DFT (PBEsol) predicts that ZrGe₃Si₂N₈ in C2, monoclinic (+1.5% (001) biaxial strain) has an electron effective mass of 0.33 m_0. PBE+D3 gives ordered GaTe₀.₂₅Se₀.₇₅ in P3m1, trigonal an electron effective mass of 0.09 m_0. DFT (PBE) gives the gallium aluminum arsenide Ga₅AlAs₆ in P3m1, trigonal (+1.6% uniaxial strain parallel to [11̄00]) (remark: doubtful: the gap is so narrow that the bands may be inverted) an electron effective mass of 0.02 m_0. PW91 gives the gallium aluminum arsenide Ga₂AlAs₃ in P3m1, trigonal ((0001) in-plane biaxial strain of +2.4%, no out-of-plane cell relaxation) an electron effective mass of 0.04 m_0.